DFT results

| crystal | space group | system | functional | remark | result |
|---|---|---|---|---|---|
| polar Pca2₁ Hf0.5Zr0.5O2 with cation-site Sc and anion-site Cl fractions of 6.25% and 3.12% respectively | - | relaxed lattice parameters and positions (zero stress), one Hf15Zr15Sc2O62Cl2 SQS, no configurational averaging | r2SCAN+rVV10 | - | direction-averaged clamped-strain static permittivity 23.5; clamped static relative permittivity along a (long axis) 20.7; ε_22^S (static) 24.6; static dielectric constant along the polar c axis at fixed strain 25.3 |
| wurtzite ZnO with scandium substituted on 8.33% of cation sites and a compensating cation-vacancy concentration of 4.17% of cation sites | - | stress-free, Zn42Sc4O48 SQS supercell, one configuration, monodomain | HSE06 | not checked against measurements | stress-form piezoelectric constant (e31) -0.41 C/m2; stress-form piezoelectric constant (e15) -0.35 C/m2; e31,f -2.34 C/m2 |
| CHCCCHCHCC/Rh(100) | - | - | rev-vdW-DF2 | this method missed its lab check | formation energy w.r.t. CH4(g) + H2(g) 6.95 eV |
| gas-phase ion-pair formation e⁻ + Co(vtms)(CO)(NO) → Co(vtms)(CO)⁺ + NO⁻ + e⁻ | - | vtms: vinyltrimethylsilane | PBE0-D3(BJ)//ωB97X-D3(BJ) | not checked against measurements | E_th (thermochemical, 0 K) 7.81 eV |
| amorphous In-Zn-O with In:Zn = 2:1 | - | O atom (bonded to 3 In and 1 Zn at 2.06 to 2.16 Å), pristine structure from quench run 5 | r2SCAN | such values missed their lab check; a learned potential made the glass | ¹⁷O quadrupolar coupling constant C_Q 2.08 MHz; EFG tensor asymmetry 0.70 |
| reaction Ni(iPr-dad)2* → Ni(iPr-dad)* + iPr-dad* on Al-terminated NiAl(100) | - | iPr-dad: 1,4-diisopropyl-1,4-diazabutadiene | RPBE//rev-vdW-DF2 | the path may rise further; only an estimate, as no saddle converged | activation barrier relative to the adsorbed reactant 0.17 eV; apparent activation barrier, referenced to the gas-phase reactant 0.17 eV |
| 2H-WSe2 | P63/mmc | P on Se's site, 2H polytype, at the measured lattice, charge 0, C3v symmetry, local vibrational mode: the highest of 2, 2-fold degenerate | PBEsol | - | ν_harm 355 cm-1 |
| amorphous Ga-Zn oxide (Ga:Zn = 1:5) | - | O atom (bonded to 4 Zn; 1.81 Å from the defect) at an O vacancy (charge +2; the missing O was bonded to 4 Zn; nearest metals Zn at 1.6 Å, Zn at 1.9 Å, Zn at 2.2 Å, Zn at 2.5 Å and Zn at 3.1 Å) | r2SCAN | not checked against measurements; a learned potential made the glass; includes a lasting rearrangement of the glass; without the cell's charged background, about 0.2 eV higher per unit of positive charge; with the core hole its sign may differ | O 1s XPS binding energy shift (initial-state approximation) referenced to the mean of all O sites in the defect-free film 0.06 eV; O 1s BE shift (initial state only, same atom, defective minus pristine) -0.18 eV |